DFT results

Crystal; System; Method; Remark; Result
the reaction Zn(iPr-amd)(C2H5)* → Zn(C2H5)* + iPr-amd* on Co(0001); iPr-amd: N,N'-diisopropylacetamidinate; r2SCAN+rVV10//rev-vdW-DF2; this method puts whole depositions too far uphill; ΔE_rxn (species adsorbed separately) -0.32 eV
the gas-phase dissociative ionization e⁻ + NbEtF4 → NbEtF3 + F⁺ + 2 e⁻; -; ωB97M-V//ωB97X-D3(BJ); not checked against measurements; Eth (thermochemical, 0 K) 22.75 eV
hydroxylated β-Ga2O3(010), with 5.8 terminal OH and 5.8 bridging OH per nm², after adsorbing 1.5 HCl per nm²; removal of one surface atom as H2O(g), 1.37 nm² cell; r2SCAN+rVV10; "not checked against measurements; an upper bound"; E_removal (easiest site found, any ligands from the surface) 1.12 eV
NH2O⁻-mediated Si–N bond breaking in the Si(NHSiH3)2F-NHSiH3 cluster model of silicon nitride in water; 3 additional explicit water molecules, 1 M etchant, associative mechanism; ωB97M-V/SMD//B3LYP-D4; "this method missed its lab check; the vibrations don't confirm a saddle"; free energy of the Si–O bond-forming transition state TS1 relative to the isolated reactants at 25 °C 25.8 kJ mol⁻¹